| compound | system | functional | remark | log10 of the uptake rate on Ru(0001) over that on SiO2 (150 °C) | log10 of the uptake rate on Ru(0001) over that on SiO2 (250 °C) | log10 of the uptake rate on Ru(0001) over that on SiO2 (350 °C) |
|---|---|---|---|---|---|---|
| pair of bare Ru(0001) and, as its reference, amorphous SiO₂ with 4.1 OH/nm² | initial uptake of RuO4 after the inhibitor butyl(dimethylamino)dimethylsilane (100 Pa; a full layer wherever it stays), P_prec = 10 Pa | transition-state theory on r2SCAN+rVV10 (no better than guessing on published processes) | this method missed its lab check on sticking probabilities; first steps on ideal surfaces, not a film's selectivity; one patch of a glass that a learned potential made; the slab has a lower form; this approach missed its lab check on selectivity; uptake on Ru(0001) may be too high; uptake on SiO2 may be too high | 8.4 | 7.3 | 7.3 |